D022 NbAl3, Au-for-Nb substitution (Au(Nb)), 1/9 substitution by HSE06 -> density of states within about 0.4 eV of the Fermi level 0.154 states/eV per atom